Calculated properties

Task: estimate the r2SCAN+U result for Ca(VO)2(PO4)2·4H2O [P1].
Answer: mean Bader basin volume (Ca) 12.1 Å³, mean Bader basin volume (V) 7.4 Å³, mean Bader basin volume (H) 1.7 Å³, mean Bader basin volume (P) 2.7 Å³ and mean Bader basin volume (O) 14.8 Å³